NiGa in contact with CdSe (0001) / r2SCAN / interface energy 0.945 J/m²
La5Si3Br (P63/mcm) / r2SCAN+rVV10 / density 5.67 g/cm³ / energy above competing phases 42 meV/atom / cohesive energy 5.07 eV/atom / states at Fermi level 0.46 per eV per atom